Calculated properties

At the r2SCAN on HSE06 geometries level, Al on Zr's site next to N on O's site in monoclinic ZrO2 [P21/c] (charge -1, spin 1/2, on the O site with 3 Zr at a mean 2.09 Å, about C1 symmetry, nucleus: Al with 5 O at 1.86 to 2.10 Å and 1 N at 2.00 Å, part of the defect, 2.0 Å from the atom with the most spin) (remark: this charge is never the stable one; the isotropic part lacks core polarization) shows an isotropic ²⁷Al hyperfine coupling a of -34.4 MHz and an axial ²⁷Al hyperfine coupling b (A∥ = a + 2b) of 0.49 MHz.

At the LAK on r2SCAN geometries level, an O atom (bonded to 1 In and 2 Ga; 3.58 Å from the defect) at an O vacancy holding two H (charge 0; as two H on metals; the missing O was bonded to 1 In and 2 Ga; nearest metals Ga at 1.6 Å, Ga at 2.1 Å, In at 2.4 Å, Ga at 3.2 Å and Ga at 3.6 Å) in a-InGaO (In:Ga = 1:5) (remark: such values missed their lab check; a learned potential made the glass) shows a quadrupole coupling C_Q of ¹⁷O of 4.56 MHz.

According to G0W0@ωB97X-D3(BJ)//ωB97X-D3(BJ), gaseous ZnCl(NEt2) (name: chloro(diethylamido)zinc) (remark: not checked against measurements) has a binding energy of occupied level 8 (counted from the highest, with levels of like energy grouped) of 14.1 eV, a binding energy of occupied level 9 (counted from the highest, with levels of like energy grouped) of 14.8 eV, a binding energy of occupied level 10 (counted from the highest, with levels of like energy grouped) of 15.5 eV, a binding energy of occupied level 11 (counted from the highest, with levels of like energy grouped) of 16.0 eV, a binding energy of occupied level 12 (counted from the highest, with levels of like energy grouped) of 16.2 eV and a binding energy of occupied level 13 (counted from the highest, with levels of like energy grouped) of 17.5 eV.

According to HSE06, the point defect Ag_Si in 4H-carborundum (4H polytype, charge 0, spin 3/2, on the hexagonal site of Si, about C3v symmetry, nucleus: Si with 4 C at 1.84 to 1.89 Å, 3.11 Å from the atom with the most spin, mean of 6 alike) (remark: the isotropic part lacks core polarization) has a principal ²⁹Si hyperfine value (smallest in size) of 5.59 MHz, a principal ²⁹Si hyperfine value (middle in size) of 6.30 MHz and a principal ²⁹Si hyperfine value (largest in size) of 6.40 MHz.

At the r2SCAN level, a Mo_In-O_i pair in bixbyite diindium trioxide [Ia-3] (charge +1, C1 symmetry, local vibrational mode: the highest of 6, mainly a stretch of Mo-O) (remark: its lab check passed, but had no case like this) shows an isotope shift of the harmonic wavenumber (¹⁸O in place of ¹⁶O at the defect's O) of -25.5 cm-1 and an isotope shift of the harmonic wavenumber (¹⁸O in place of ¹⁶O at an O 2.40 Å from the defect's O) of -8.0 cm-1.

At the TASK level, Sn on Ga's site with added H near the interface of amorphous HfO2 on amorphous InGa3Zn2O8 (1.2 Å into the amorphous InGa3Zn2O8 from interface 1) (remark: one site in one model; one charge is only metastable; includes a wider rearrangement of the stack; the same calculation in HSE06 missed its lab check) shows a transition level above valence band of amorphous InGa3Zn2O8 (+2/+1) of 4.56 eV.

At the r2SCAN level, polar orthorhombic (Pca21) HfO2 with Gd on 6.25% of the cation sites and compensating vacancies on 1.56% of the O sites (clamped to the polar phase's (111) plane at -1% biaxial strain, in its own lowest orientation, one quasi-random Hf30Gd2O63 cell) (remark: not checked against measurements) shows a shortest edge of the pseudocubic cell of 5.033 Å, a middle edge of the pseudocubic cell of 5.084 Å and a longest edge of the pseudocubic cell of 5.239 Å.

According to HSE06, an interfacial As dangling bond backed by three Ga, with F added, in HfO2/GaAs(110) (1.1 Å into the GaAs from interface 2, the lower (110) face of GaAs against HfO2) (remark: one site in one model; shallow levels aren't counted; a lower structure may be missing; the passivant doesn't stay bonded at the defect; the defect moves or rebonds away from this site; its depth differs with its charge) has a stable charge with the Fermi level at the VBM of GaAs of -1 e and a stable charge with the Fermi level at the CBM of GaAs of -2 e.

According to HSE06, a Ga vacancy decorated with H near the interface of an Al2O3 overlayer on GaN(0001) (3.4 Å into the GaN from interface 1, the Ga face, (0001), of GaN against Al2O3) (remark: one site in one model; the defect moves or rebonds away from this site) has a net spin moment (charge state +2) of 0.00 μB, a length of the H atom's shortest bond, to N (charge state +2) of 1.054 Å and an intrinsic atomic orbital (IAO) charge of the H atom (charge state +2) of 0.29 e.

According to HSE06, the point defect Ti_i in zinc-blende gallium monoarsenide (net spin 2 μB at charge +2 and 3 μB at charge +1) has a mass-weighted displacement ΔQ between the charge states (+2/+1) of 1.63 amu^½ Å and a largest displacement of an atom between the charge states (+2/+1) of 0.10 Å.

At the HSE06 at r2SCAN's lattice level, a Li_Ga-Si_Ga pair in β-gallium sesquioxide [C2/m] (charge +1, at a 4-fold site of Ga, C1 symmetry, local vibrational mode: the highest of 3, mainly a stretch of O-Si) (remark: its lab check passed, but had no case like this) shows a harmonic wavenumber of 990 cm-1.

According to harmonic transition-state theory on r2SCAN+rVV10//rev-vdW-DF2, the reaction Rh(acac)(CO)2* + O* → Rh(acac)(CO)* + CO2* on Rh(100) (acac: acetylacetonate) (remark: the same calculation in rev-vdW-DF2 missed its lab check on barriers) has a log10 of the forward rate constant in s⁻¹ (200 °C, per site at unit coverages) of -7.0, a log10 of the forward rate constant in s⁻¹ (300 °C, per site at unit coverages) of -3.3, a log10 of the forward rate constant in s⁻¹ (400 °C, per site at unit coverages) of -0.8 and a log10 of the backward rate constant in s⁻¹ (300 °C, per site at unit coverages) of 2.9.